- triclinic C15H10Cl2O2 (#2): hybrid DFT (HSE06) calculated minimum direct band gap 2.51 eV, calculated electronic band gap E_g with SOC included 2.48 eV
- triclinic SrAg2NpCl8 (#2): hybrid DFT (HSE06) calculated band-gap energy 2.44 eV